Mo3VSe7Te in P3m1 | rVV10 | DOS within ~0.4 eV of EF: 0.221 states/eV per atom | spin polarization around the Fermi energy: -22.53 % | highest spin magnetic moment among all atomic sites: 0.921 Bohr magnetons
CuIn2Bi2 in C2/c | HLE17 | DOS within ~0.4 eV of EF: 0.417 states/eV per atom
Mn-Fe-Co compound MnFe6Co in I4/mmm, #139, Ru substituting for Fe (next to 8 Fe), 1 in 24 | PBEsol | DOS within ~0.4 eV of EF: 1.059 states/eV per atom | spin polarization around the Fermi energy: 28.50 % | total magnetic moment per cell: 64.82 Bohr magnetons | highest spin magnetic moment among all atomic sites: 2.264 Bohr magnetons
Nb2Hf2CN2 in Imm2, #44, Ta substituting for Nb (5-fold site), 25% Ta | OFR2 | DOS within ~0.4 eV of EF: 0.410 states/eV per atom
Zr-Au-Ga compound Zr6AuGa in Pm-3, #200 | PBEsol | DOS within ~0.4 eV of EF: 0.886 states/eV per atom
lithium manganese copper oxide Li14MnCuO9 in P3, #143, neutral vacancy on the Li sublattice (site 3 of 6), 25-atom cell | r2SCAN | DOS within ~0.4 eV of EF: 0.130 states/eV per atom | spin polarization around the Fermi energy: 73.45 % | total magnetic moment per cell: 3 Bohr magnetons | highest spin magnetic moment among all atomic sites: 2.807 Bohr magnetons
vanadium chromium boride VCrB2 in Amm2, #38, W substituting for vanadium, 1 in 7 | r2SCAN-L | DOS within ~0.4 eV of EF: 0.550 states/eV per atom
TiNi (titanium nickelide) in P4/nmm, #129 | PBEsol | DOS within ~0.4 eV of EF: 1.189 states/eV per atom
Ir4SeO7 in P1, #1, middle pair | r2SCAN | DOS within ~0.4 eV of EF: 0.501 states/eV per atom | binding energy Eb of the defect pair (negative for attraction): -0.840 eV
Ta-Rh compound Ta3Rh in Pm-3n, #223 | r2SCAN | DOS within ~0.4 eV of EF: 0.597 states/eV per atom
Ti-Nb-V compound TiNbV4 in F-43m, #216, neutral vanadium on the Ti site, 24-atom cell | LAK | DOS within ~0.4 eV of EF: 1.679 states/eV per atom
Y8CP3Se3 in R-3m, #166 | PBEsol | DOS within ~0.4 eV of EF: 0.484 states/eV per atom